First-principles data

| Compound | System | Theory | Remark | Result |
|---|---|---|---|---|
| NO_ads → N_ads + O_ads on O-precovered Ir(111), with 9.7 × 10^14 O atoms/cm² already on the surface | 1.03 nm² of surface per periodic cell | harmonic transition-state theory on optB88-vdW//rev-vdW-DF2 | the same calculation in rev-vdW-DF2 missed its lab check on clean surfaces' barriers; the layer rearranges into a higher form than its reference, and a lower one may exist; the barrier may be too high, as the path starts above the reactants' lowest state; the search may have missed a lower arrangement of the layer | log10 k_fwd (s⁻¹) at 200 °C -11.4; log10 k_fwd (s⁻¹) at 300 °C -7.3; log10 k_fwd (s⁻¹) at 400 °C -4.4; log10 kb (s⁻¹ per site, unit coverages) at 300 °C 2.5 |
| reaction cyclo[CCCHCHCH]* → CCHCHCHC* on Mo/Si-terminated tetragonal MoSi2(110) | - | harmonic transition-state theory on rev-vdW-DF2 | this method missed its lab check on barriers; a much lower path may exist | log10 k_fwd (s⁻¹) at 200 °C -5.5; log10 k_fwd (s⁻¹) at 300 °C -1.9; log10 k_fwd (s⁻¹) at 400 °C 0.6; base-10 logarithm of the reverse reaction rate constant in s⁻¹ at 300 °C 1.0 |
| decomposition of adsorbed Zn(C2H5)2F to adsorbed Zn(C2H5)F and adsorbed C2H5 on the W(110) surface | - | harmonic transition-state theory on RPBE//rev-vdW-DF2 | an adsorbate has partly split | log10 k_fwd (s⁻¹) at 200 °C 13.0; log10 k_fwd (s⁻¹) at 300 °C 13.1; log10 k_fwd (s⁻¹) at 400 °C 13.1; log10 kb (s⁻¹ per site, unit coverages) at 300 °C 4.8 |
| *HCHO → *HCO + *H on C54-TiSi2(111) (Si-terminated) | - | harmonic transition-state theory on RPBE//rev-vdW-DF2 | - | log10 k_fwd (s⁻¹) at 200 °C 3.2; log10 k_fwd (s⁻¹) at 300 °C 5.0; log10 k_fwd (s⁻¹) at 400 °C 6.2; log10 kb (s⁻¹ per site, unit coverages) at 300 °C 7.1; log10 of the fraction of gas-phase collisions with the surface that lead to reaction at 300 °C -6.1 |
| the reaction MoO2(C2H5)I* + H* → MoO2I* + C2H6* on Mo(110) | - | harmonic transition-state theory on r2SCAN+rVV10//rev-vdW-DF2 | the same calculation in rev-vdW-DF2 missed its lab check on barriers; only an estimate, as no saddle converged | lg(kf/s⁻¹) at 200 °C, site-normalised, unit coverages 1.9; lg(kf/s⁻¹) at 300 °C, site-normalised, unit coverages 4.3; lg(kf/s⁻¹) at 400 °C, site-normalised, unit coverages 6.0 |
| reaction Ru(dmpd)* + O* → Ru(CH3C(CH2)CHC(CH2)CH2)* + OH* on Ru(10-15) | dmpd: 2,4-dimethylpentadienyl | harmonic transition-state theory on RPBE//rev-vdW-DF2 | - | lg(kf/s⁻¹) at 200 °C, site-normalised, unit coverages -5.1; lg(kf/s⁻¹) at 300 °C, site-normalised, unit coverages -2.0; lg(kf/s⁻¹) at 400 °C, site-normalised, unit coverages 0.2; log10 kb (s⁻¹ per site, unit coverages) at 300 °C -0.4 |
| the reaction CH3C(CH2)NH2* → CH3C(CH)NH2* + H* on Al/Ni-terminated NiAl(110) | - | harmonic transition-state theory on rev-vdW-DF2 | this method missed its lab check on barriers | log10 k_fwd (s⁻¹) at 200 °C 5.5; log10 k_fwd (s⁻¹) at 300 °C 6.5; log10 k_fwd (s⁻¹) at 400 °C 7.2; log10 kb (s⁻¹ per site, unit coverages) at 300 °C 7.4; log10 of the fraction of gas-phase collisions with the surface that lead to reaction at 300 °C -2.9 |
| loss of one H atom from adsorbed AlH2Br to the surface, forming AlHBr* and H*, on Al-terminated Al3Ti(110) | - | harmonic transition-state theory on rev-vdW-DF2 | this method missed its lab check on barriers | log10 k_fwd (s⁻¹) at 200 °C 9.6; log10 k_fwd (s⁻¹) at 300 °C 10.3; log10 k_fwd (s⁻¹) at 400 °C 10.8; log10 kb (s⁻¹ per site, unit coverages) at 300 °C 10.4; log10 of the fraction of gas-phase collisions with the surface that lead to reaction at 300 °C 0.0 |
| the reaction CH3NHCH2CH2* → CH3NHCH2CH* + H* on Ni(111) | - | harmonic transition-state theory on RPBE//rev-vdW-DF2 | - | log10 k_fwd (s⁻¹) at 200 °C 7.5; log10 k_fwd (s⁻¹) at 300 °C 8.5; log10 k_fwd (s⁻¹) at 400 °C 9.2; log10 kb (s⁻¹ per site, unit coverages) at 300 °C 7.7 |
| the reaction Ru(dmbd)(CO)3* → Ru(CH3C(CH)C(CH2)CH3)(CO)3* + H* on Ru/Si-terminated CsCl-type RuSi(110) | dmbd: 2,3-dimethylbutadiene | harmonic transition-state theory on optB88-vdW//rev-vdW-DF2 | the same calculation in rev-vdW-DF2 missed its lab check on barriers; the barrier may be too low, as DFT didn't follow the whole path | log10 k_fwd (s⁻¹) at 200 °C 2.4; log10 k_fwd (s⁻¹) at 300 °C 4.2; log10 k_fwd (s⁻¹) at 400 °C 5.5; log10 kb (s⁻¹ per site, unit coverages) at 300 °C -2.5; log10 of the fraction of gas-phase collisions with the surface that lead to reaction at 300 °C -5.8 |
| elementary step CNH2* → NH2* + C* on TaSi2(10-12) with Si termination | - | harmonic transition-state theory on optB88-vdW//rev-vdW-DF2 | the same calculation in rev-vdW-DF2 missed its lab check on barriers; the surface itself rearranges | log10 k_fwd (s⁻¹) at 200 °C 1.9; log10 k_fwd (s⁻¹) at 300 °C 3.9; log10 k_fwd (s⁻¹) at 400 °C 5.3; log10 kb (s⁻¹ per site, unit coverages) at 300 °C -1.2 |
| Cl loss from SiBrCl2* to give SiBrCl* and Cl* on the Si-terminated (210) facet of TiSi (axis convention b < c < a) | - | harmonic transition-state theory on RPBE//rev-vdW-DF2 | - | log10 k_fwd (s⁻¹) at 200 °C 11.4; log10 k_fwd (s⁻¹) at 300 °C 11.6; log10 k_fwd (s⁻¹) at 400 °C 11.8; log10 kb (s⁻¹ per site, unit coverages) at 300 °C 10.7 |
| elementary step CCCHCO* + * → CHCC* + CO* on Si-terminated CoSi2(111) | - | harmonic transition-state theory on r2SCAN+rVV10//rev-vdW-DF2 | the same calculation in rev-vdW-DF2 missed its lab check on barriers | log10 k_fwd (s⁻¹) at 200 °C 3.6; log10 k_fwd (s⁻¹) at 300 °C 5.4; log10 k_fwd (s⁻¹) at 400 °C 6.7; log10 kb (s⁻¹ per site, unit coverages) at 300 °C 1.2 |
| decomposition of adsorbed Al(acac)(CH3CH(CH2)CH3)2 to adsorbed Al(CH3CH(CH2)CH3)2 and adsorbed acetylacetonate on the Al/Ir-terminated (110) surface of IrAl | acac: acetylacetonate | harmonic transition-state theory on rev-vdW-DF2 | this method missed its lab check on barriers; an earlier saddle may be higher; no saddle, and the path may rise further | log10 k_fwd (s⁻¹) at 200 °C 8.7; log10 k_fwd (s⁻¹) at 300 °C 9.4; log10 k_fwd (s⁻¹) at 400 °C 9.9; log10 kb (s⁻¹ per site, unit coverages) at 300 °C 9.1; log10 of the fraction of gas-phase collisions with the surface that lead to reaction at 300 °C 0.0 |
| elementary step Ti(cyclo[CCHCHCHCHCH])* → Ti* + cyclo[CCHCHCHCHCH]* over TiN(100) with mixed N/Ti termination | - | harmonic transition-state theory on optB88-vdW//rev-vdW-DF2 | the same calculation in rev-vdW-DF2 missed its lab check on barriers; no saddle was found on the path | log10 k_fwd (s⁻¹) at 200 °C -4.3; log10 k_fwd (s⁻¹) at 300 °C -1.1; log10 k_fwd (s⁻¹) at 400 °C 1.2 |
| the reaction CH3O* → CH3* + O* on Co(0001) | - | harmonic transition-state theory on RPBE//rev-vdW-DF2 | - | log10 k_fwd (s⁻¹) at 200 °C -1.7; log10 k_fwd (s⁻¹) at 300 °C 0.9; log10 k_fwd (s⁻¹) at 400 °C 2.8; log10 kb (s⁻¹ per site, unit coverages) at 300 °C -1.8 |
| HCOOH* dissociation to HCOO* + H* at the (111) surface of copper | - | harmonic transition-state theory on r2SCAN+rVV10//rev-vdW-DF2 | the same calculation in rev-vdW-DF2 missed its lab check on barriers | log10 k_fwd (s⁻¹) at 200 °C 8.5; log10 k_fwd (s⁻¹) at 300 °C 9.3; log10 k_fwd (s⁻¹) at 400 °C 9.8; log10 kb (s⁻¹ per site, unit coverages) at 300 °C 3.8; log10 of the fraction of gas-phase collisions with the surface that lead to reaction at 300 °C -1.5 |
| SiH3SiHSiH3* → SiH3SiH* + SiH3* on Si-terminated tetragonal WSi2(112) | - | harmonic transition-state theory on optB88-vdW//rev-vdW-DF2 | the same calculation in rev-vdW-DF2 missed its lab check on barriers; no saddle, as the path falls straight to the products | log10 k_fwd (s⁻¹) at 200 °C 6.5; log10 k_fwd (s⁻¹) at 300 °C 7.4; log10 k_fwd (s⁻¹) at 400 °C 8.1; log10 kb (s⁻¹ per site, unit coverages) at 300 °C 3.5 |
| the reaction Al(CH3CH(CH2)CH3)(Me-amd)* → Al(CH3CH(CH2)CH3)* + Me-amd* on Al-terminated RuAl(100) | Me-amd: N,N'-dimethylacetamidinate | harmonic transition-state theory on RPBE//rev-vdW-DF2 | - | log10 k_fwd (s⁻¹) at 200 °C 8.5; log10 k_fwd (s⁻¹) at 300 °C 9.6; log10 k_fwd (s⁻¹) at 400 °C 10.3 |
| surface reaction MoONCl2(ads) → MoOCl2(ads) + N(ads) on the Mo/N termination of β-Mo2N(001) | - | harmonic transition-state theory on rev-vdW-DF2 | this method missed its lab check on barriers | log10 k_fwd (s⁻¹) at 200 °C -4.7; log10 k_fwd (s⁻¹) at 300 °C -1.5; log10 k_fwd (s⁻¹) at 400 °C 0.7; log10 kb (s⁻¹ per site, unit coverages) at 300 °C -0.4 |
| bond scission step c-[C(CCO)CCHCHCH]* → c-[C(C)CCHCHCH]* + CO* on Rh(211) | - | harmonic transition-state theory on r2SCAN+rVV10//rev-vdW-DF2 | the same calculation in rev-vdW-DF2 missed its lab check on barriers; the slab's lower magnetic state isn't used | log10 k_fwd (s⁻¹) at 200 °C 9.4; log10 k_fwd (s⁻¹) at 300 °C 10.0; log10 k_fwd (s⁻¹) at 400 °C 10.5; log10 kb (s⁻¹ per site, unit coverages) at 300 °C 2.8 |
| NbCl5* + Si* → NbCl4* + SiCl* on Si-terminated NbSi2(10-12) | - | harmonic transition-state theory on optB88-vdW//rev-vdW-DF2 | the same calculation in rev-vdW-DF2 missed its lab check on barriers; the saddle has no imaginary mode on a rigid slab | lg(kf/s⁻¹) at 200 °C, site-normalised, unit coverages 0.0; lg(kf/s⁻¹) at 300 °C, site-normalised, unit coverages 2.1; lg(kf/s⁻¹) at 400 °C, site-normalised, unit coverages 3.6; log10 kb (s⁻¹ per site, unit coverages) at 300 °C -2.7 |
| reaction HCHO* → CH2* + O* on Si-terminated ZrSi2(021) (axes c < a < b) | - | harmonic transition-state theory on optB88-vdW//rev-vdW-DF2 | the same calculation in rev-vdW-DF2 missed its lab check on barriers | log10 k_fwd (s⁻¹) at 200 °C 6.7; log10 k_fwd (s⁻¹) at 300 °C 7.8; log10 k_fwd (s⁻¹) at 400 °C 8.6; log10 kb (s⁻¹ per site, unit coverages) at 300 °C -6.0; log10 of the fraction of gas-phase collisions with the surface that lead to reaction at 300 °C 0.0 |
| surface reaction SiClN(CH3)2(a) → N(CH3)2(a) + SiCl(a) over Ni-terminated Ni2Si(100) (δ phase, axes b < a < c) | - | harmonic transition-state theory on RPBE//rev-vdW-DF2 | - | log10 k_fwd (s⁻¹) at 200 °C 1.9; log10 k_fwd (s⁻¹) at 300 °C 3.9; log10 k_fwd (s⁻¹) at 400 °C 5.3; log10 kb (s⁻¹ per site, unit coverages) at 300 °C 5.4 |